LAK on r2SCAN geometries run on amorphous Ga-Zn oxide (Ga:Zn = 1:1), O atom (bonded to 3 Ga; 3.24 Å from the defect) at an O vacancy with one H 2.8 Å away (charge -1; as H on metal; the missing O was bonded to 2 Ga and 1 Zn; the metals nearest to the vacant site are Ga at 1.5 Å, Zn at 1.9 Å, Ga at 2.1 Å, Zn at 3.3 Å and Ga at 3.4 Å) (remark: such values missed their lab check; a learned potential made the glass; metals trap two of the electrons) finished: ¹⁷O NMR quadrupolar coupling parameter C_Q = 5.30 MHz
r²SCAN run on amorphous Ga-Zn oxide (Ga:Zn = 2:1), O atom (bonded to 3 Ga; 3.49 Å from the defect) at interstitial H (charge +1; as a hydroxyl; nearest metals Zn at 2.4 Å, Ga at 2.4 Å, Ga at 2.5 Å, Zn at 2.6 Å and Ga at 2.7 Å) (remark: such values missed their lab check; a learned potential made the glass) finished: ¹⁷O NMR quadrupolar coupling parameter C_Q = 3.58 MHz, quadrupole asymmetry parameter η = 0.01
HSE06 ΔSCF on r2SCAN geometries run on zinc-blende gallium antimonide, V_Sb–Ga_Sb complex, charge -1, atom: Ga with 4 Ga at 2.41 to 2.47 Å, part of the defect (remark: such values missed their lab check, which had only other elements; one k-point can split like atoms by about 0.3 eV) finished: Ga 2p XPS chemical shift relative to the defect-free host = -1.38 eV
r2SCAN with HSE06 band edges run on Zn4SeS3 (space group No. 215), Cr_i, an ordered alloy, with the pure elements as reservoirs (remark: a lower state may be missing; not checked against measurements) finished: ΔH_f (E_F = E_VBM + E_g/2) = 1.87 eV, most stable charge state with the Fermi level at midgap = 1 e